DFT results

When europium(II) telluride (EuTe) (space group Fm-3m) is calculated with r2SCAN (remark: doubtful), the density of electronic states g(E) within roughly 0.2 eV on either side of the Fermi level is 0.516 states/eV per atom and the spin polarization near the Fermi level is 85.96 %.
We ran r2SCAN on HfZr2Nb2N5 (space group R3m) (under an applied pressure of 4 GPa) and found that its density of electronic states g(E) within roughly 0.2 eV on either side of the Fermi level is 0.335 states/eV per atom.
We ran LDA on Ge2InSbTe5 (space group P3m1) (uniaxial [11-20] strain of +1%) and found that its density of electronic states g(E) within roughly 0.2 eV on either side of the Fermi level is 0.337 states/eV per atom.
We ran PBE on Ag2CuAl (space group Pmm2) (on the lattice of Ag2CuSn) and found that its density of electronic states g(E) within roughly 0.2 eV on either side of the Fermi level is 0.350 states/eV per atom.
We ran PBEsol on Mn2FePtNi4 (space group Pmm2) ((010) plane strained biaxially by +3%, remaining dimensions unchanged) and found that its density of electronic states g(E) within roughly 0.2 eV on either side of the Fermi level is 1.190 states/eV per atom, its spin polarization near the Fermi level is 8.00 %, its maximum local spin moment is 3.308 Bohr magnetons and its average in-plane stress (σ_xx + σ_yy)/2 (tensile > 0) is 10.39 GPa.
We ran r2SCAN on WC-type niobium mononitride (space group P-6m2) (-0.5% (0001) biaxial strain) and found that its density of electronic states g(E) within roughly 0.2 eV on either side of the Fermi level is 0.082 states/eV per atom, its strain energy per atom is 1.341 meV/atom and its average in-plane stress (σ_xx + σ_yy)/2 (tensile > 0) is -3.921 GPa.
We ran PBEsol on Nb4Sb2O (space group P-6m2) (remark: doubtful) and found that its density of electronic states g(E) within roughly 0.2 eV on either side of the Fermi level is 0.306 states/eV per atom.
When Cr2CN (space group R-3m) (spins alternating (0001) planes) is calculated with AM05, the density of electronic states g(E) within roughly 0.2 eV on either side of the Fermi level is 1.079 states/eV per atom, the avg. Fermi velocity v_F is 1.630 10⁵ m/s and the maximum local spin moment is 1.723 Bohr magnetons.
When ZrReS2Te2 (space group P-6m2) (under an applied pressure of 0.5 GPa) is calculated with LDA, the density of electronic states g(E) within roughly 0.2 eV on either side of the Fermi level is 0.964 states/eV per atom.
When HfTiSi4 (space group F222) is calculated with RPBE, the density of electronic states g(E) within roughly 0.2 eV on either side of the Fermi level is 0.348 states/eV per atom.
When cubic Laves phase CaIr2 is calculated with PBEsol, the density of electronic states g(E) within roughly 0.2 eV on either side of the Fermi level is 1.008 states/eV per atom.
We ran r2SCAN on Mn6SnBi (space group P-6m2) and found that its density of electronic states g(E) within roughly 0.2 eV on either side of the Fermi level is 0.913 states/eV per atom, its spin polarization near the Fermi level is -14.20 % and its maximum local spin moment is 3.209 Bohr magnetons.